Computed values

Formula; Space group; Case; Functional; Remark; Result
TmSbO4; P-1; -; r2SCAN; -; mean atomic volume 12.1 Å3/atom
marcasite-type RuAs2; Pnnm; -; r2SCAN; -; compression modulus 163 GPa
AuAlS2; R-3m; -; a photodiode's simulation (drift-diffusion, with HSE06's gap and AMSET on r2SCAN's bands); -; "PD bandwidth 11.96 GHz; bandwidth-efficiency product (BEP) 11.96 GHz; saturation current density J_sat 563.8 A/cm²; QE at 355 nm 100 %"
CuZn2InSe4; I-42m; -; r2SCAN+rVV10 with independent particles and HSE06's gap, where absorption reaches 1 per μm; -; absorption onset (α = 1 μm⁻¹) 1.51 eV
Th2N2S; P-3m1; -; strained cells' levels (r2SCAN, without spin-orbit coupling); -; CBM deformation potential E_def 1.7 eV
Sc2ZrTe4; C2/m; -; r2SCAN+rVV10; -; total magnetic moment per atom 0.00 Bohr magnetons per atom
CsCl-type OsAl; -; (310) surface plane; PBEsol; -; surface energy σ 2.91 J/m²
Ti4V3; R-3m; -; PBEsol; -; total magnetic moment per atom 0.00 Bohr magnetons per atom
SrPrIr4; F-43m; -; isotropic Eliashberg theory in r2SCAN; -; superconducting critical temperature Tc from the isotropic Eliashberg equations 14.8 K
Cd2Ge7O16; P-4b2; gap: HSE06, wavelength: 589, thickness: 500; an independent-particle absorption spectrum (r2SCAN, shifted to HSE06's gap); -; "theoretical absorption onset relative to the band gap 0.12 eV; optical constant n at 589 nm 1.84; birefringence value (Δn) at λ = 589 nm 0.004"
Na2CrO4; Cmcm; -; r2SCAN; -; total magnetic moment per atom 0.00 Bohr magnetons per atom
LiInSi2O6 clinopyroxene; -; -; HSE06; -; total magnetic moment per atom 0.00 Bohr magnetons per atom
Sr5Al5Sn; P-6m2; -; r2SCAN; -; enthalpy of formation -0.42 eV per atom
Ag2CuCoO4; P2/m; temperature: 300; Boltzmann equation in PET-OMat, on a structure that the potential relaxed and DFT didn't; without scattering by spins; "b-axis lattice thermal conductivity at room temperature (machine-learned interatomic potential, phonon BTE) 25.29 W m-1 K-1; lattice thermal conductivity κL in the c direction at room temperature from the phonon BTE with a machine learning interatomic potential 22.92 W m-1 K-1"
Zr4SiC2; Cmcm; (130) surface plane; r2SCAN; -; vacuum work function 3.79 eV
MgFeAl5; P4/mmm; -; r2SCAN; -; theoretical band-gap energy 0.00 eV